- SnNiCu<sub>2</sub>(010) slab in P2<sub>1</sub>/m, 6.4 Å film: DFT-r2SCAN (remark: doubtful: it includes the strain energy of another functional's geometry) surface energy γ 1.1 J/m2
- Pt2Mo-type Ni<sub>2</sub>V(001) slab in Immm, 3.8 Å film: PET-MAD-S 1.6 (machine-learned potential) surface energy γ 2.9 J/m2
- tetragonal tungsten disilicide(001) slab in I4/mmm, 11.7 Å film: DFT-r2SCAN (remark: doubtful: it includes the strain energy of another functional's geometry) surface energy γ 2.7 J/m2
- WSiC<sub>2</sub>(11-20) slab in P3m1, 4.6 Å film: PET-OMat-S (machine-learned potential) surface energy γ 1.9 J/m2
- ordered Hf<sub>0.8</sub>Ti<sub>0.2</sub>C(100) slab in C2/m, 4.6 Å film: DFT-PBEsol surface energy γ 4.4 J/m2
- rutile vanadium dioxide(001) slab in P4<sub>2</sub>/mnm, 7.1 Å film: DFT-PBE surface energy γ 1.2 J/m2
- HfSiC<sub>2</sub>(11-20) slab in P3m1, 5.0 Å film: WC (remark: doubtful: it includes the strain energy of another functional's geometry) surface energy γ 1.9 J/m2
- tetragonal silver indium selenide(110) slab, 4.3 Å film: DFT-r2SCAN surface energy γ 0.3 J/m2
- zinc-blende aluminum arsenide(110) slab in F-43m, 10.1 Å film: DFT-PBEsol (remark: doubtful: it includes the strain energy of another functional's geometry) surface energy γ 0.8 J/m2
- MnCdSSe(11-20) slab in R3m, 3.8 Å film: DFT-PBEsol (remark: not the ground state) surface energy γ 0.3 J/m2
- FeMnGe<sub>2</sub>(001) slab in P2<sub>1</sub>, 14.1 Å film: DFT-PBE surface energy γ 1.4 J/m2
- K2HgO2 in I4/mmm, (110) surface, 8.3 Å film: DFT-PBE (remark: doubtful: it includes the strain energy of another functional's geometry) surface energy γ 0.1 J/m2
- HfZr2TiN2 in Amm2, (010) surface, 3.8 Å film: DFT-PBEsol surface energy γ 2.4 J/m2
- Sn in Cmce, (001) surface, 12.9 Å film: DFT-r2SCAN (remark: doubtful: it includes the strain energy of another functional's geometry) surface energy γ 0.3 J/m2 [observed: Sn (I41/amd): mean surface energy 0.685 J/m² (at the melting point)]
- ordered Mg<sub>0.8</sub>Zn<sub>0.2</sub>O(100) slab in C2/m, 17.2 Å film: MACE-MPA-0 (machine-learned potential) surface energy γ 2.5 J/m2
- chalcopyrite copper gallium sulfide(110) slab in I-42d, 3.8 Å film: PBEsol+D3 (remark: doubtful: it includes the strain energy of another functional's geometry) surface energy γ 0.8 J/m2
- AgCo<sub>2</sub>Ta(110) slab in Fm-3m, 8.5 Å film: EAM (force field) surface energy γ 1.6 J/m2
- zirconium germanate(100) slab in C2/m, 16.9 Å film: PET-OMat-S+D3(BJ) (machine-learned potential) surface energy γ 0.8 J/m2
- rock-salt yttrium nitride(110) slab in Fm-3m, 10.3 Å film: SCAN (remark: doubtful: it includes the strain energy of another functional's geometry) surface energy γ 2.4 J/m2
- Si2GeN4 in P21/m, (010) surface, 7.4 Å film: DFT-PBEsol surface energy γ 2.6 J/m2
- wurtzite cadmium telluride(10-10) slab, 16.2 Å film: bond-order (force field) surface energy γ 0.5 J/m2
- ZrTiSi2 in Pmn21, (100) surface, 7.4 Å film: rev-vdW-DF2 (remark: doubtful: it includes the strain energy of another functional's geometry) surface energy γ 2.1 J/m2
- double perovskite barium yttrium tantalate(110) slab in Fm-3m, 8.9 Å film: SevenNet-l3i5 (machine-learned potential) surface energy γ 1.2 J/m2
- InAlP2 in Cm, (010) surface, 8.0 Å film: DFT-PBEsol surface energy γ 0.7 J/m2